Computed values

1. hydroxylated α-Al2O3(0001), with 15.3 bridging OH per nm², O atom (in C4H10AlO3; bonded to 2 O) of the adsorbed product of the step O-AlEt2* + O3 → O-AlEt(CH2CH2-OOOH)* (earlier: AlEt3 monomer binds at O-H and loses Et as C2H6), coverage 0.73 per nm²: r2SCAN on r2SCAN+rVV10 geometries (remark: the product may have lower forms) Bader charge of O (ground state) -0.05 e